SNF (P$\bar{4}$2$_{1}$c), at 2 GPa
functional: PET-MAD-S 1.6+D3(BJ) (machine-learned potential)
remark: without LO-TO splitting
top optical phonon: 1160 cm⁻¹

KAlSi (P6$_{3}$/mmc)
functional: PBEsol
remark: doubtful
static permittivity: 18.2